Computed values

CH3OH on the (111) surface of platinum | optB88-vdW//rev-vdW-DF2 (remark: the same calculation in rev-vdW-DF2 missed its lab check) | ΔE_ads (negative for stable adsorption): -0.61 eV | formation energy referenced to gas-phase CH4, H2O and H2: 0.54 eV
SiCl3N(CH3)2* → N(CH3)2* + SiCl3* on Si-terminated PtSi(011) (b < a < c) | harmonic transition-state theory on rev-vdW-DF2 (remark: this method missed its lab check on barriers) | lg(k_fwd/s⁻¹) at 200 °C: 6.1 | lg(k_fwd/s⁻¹) at 300 °C: 7.2 | lg(k_fwd/s⁻¹) at 400 °C: 8.0 | log10 kb (s⁻¹ per site, unit coverages) at 300 °C: -3.9 | reactive sticking coefficient at 300 °C (log10): -4.2